Calculated properties

At the r²SCAN level, a neutral W vacancy in VW4O12 (space group I4/mmm) (34-atom cell) (remark: doubtful) shows a net spin magnetization integrated over the cell of 0.678 μ_B and a maximum site-projected spin moment of 0.180 μ_B.
According to r²SCAN, In(Zn) in FrZnAs (space group P63/mmc, hexagonal) (1 in every 8 substituted) (remark: doubtful) has a net spin magnetization integrated over the cell of 0.111 μ_B and a maximum site-projected spin moment of 0.014 μ_B.